First-principles data

| crystal | symmetry | method | C11 [GPa] | C12 [GPa] | C13 [GPa] | C22 [GPa] | C23 [GPa] | C33 [GPa] |
|---|---|---|---|---|---|---|---|---|
| AlLiNa2P2 | #64 | DFT-r2SCAN | 86.1 | 22.3 | 27.6 | 79.7 | 23.0 | 81.6 |